Computed values

ordered Cd0.125Zn0.875S (space group P3m1), Li_Cd, 1 out of 4 by DFT (r2SCAN) (remark: doubtful: the moment doesn't fit the electron count, so bands are partly filled on this k-mesh) => total magnetic moment per cell 0.555 μ_B, highest spin moment of any atom 0.074 μ_B
NiCu4 (space group R-3m) by DFT (PBEsol) => volume per atom 11.1 Å^3/atom
Pd (space group Fm-3m), (001) surface, 9.8 Å film by DFT (PBE) => E_vac − EF 5.12 eV [observed: Pd (Fm-3m): work function = 5.1 eV (clean surface in vacuum)]
(0 1 0) LiZrNbCu surface (space group Pmm2), film 10.9 angstroms in thickness by DFT (LDA) => average DOS within approximately ±0.2 eV of the Fermi level 0.912 states/eV per atom
(1 0 0) ordered ZnSe0.2Te0.8 surface (space group I-4), film 18.9 angstroms in thickness by DFT (PBEsol) => ⟨dNN⟩ 2.514 Å, z_max − z_min of the slab's atomic positions 18.60 Å, shortest interatomic distance 2.320 Å
Pb4SnS2Se3 (space group R-3m) by SevenNet-0 (machine-learned potential) => E_form -0.53 eV per atom
ThRhSi3 (space group I4mm) by DFT (PBEsol) => volume per atom 17.2 Å^3/atom
W6Mo (space group C2/m) by revPBE => average DOS within approximately ±0.2 eV of the Fermi level 0.465 states/eV per atom
LaYO3 (lanthanum yttrium oxide) (space group P3m1), Vac_O⁰ (3-fold site), simulation box of 30 atoms by DFT (PBE) => calculated largest eigenvalue gap in the neighborhood of the Fermi level 2.993 eV, calculated highest occupied to lowest unoccupied eigenvalue gap 1.051 eV
(11-20) WC-type zirconium monosulfide surface (space group P-6m2), film 6.9 angstroms in thickness by DFT (PBE) => surface energy per unit area 1.66 J m⁻²
TaNbO5 (space group Pmm2), Ta_Nb⁰, 28-atom cell, μi = μi(pure element) by DFT (PBE) => E_form -0.49 eV
Ni2GeSi (space group P21), (001) surface, 9.2 Å film by DFT (PBE) => E_vac − EF 4.58 eV
SnGe4STe4 (space group Cm), (010) surface, 8.4 Å film by DFT (LDA) => valence band maximum below the vacuum level 5.05 eV
(10-10) NiAs-type chromium monotelluride surface, film 7.0 angstroms in thickness by DFT (PBEsol) => ⟨dNN⟩ 2.768 Å, z_max − z_min of the slab's atomic positions 5.917 Å, shortest interatomic distance 2.763 Å
(0 1 0) PbSi2Ge3 surface (space group Imm2), film 6.1 angstroms in thickness by DFT (PBEsol) => E_vac − EF 4.75 eV
Ca8P2SbAsI4 (space group P-1) by PBE+D3(BJ) => calculated Eg 1.36 eV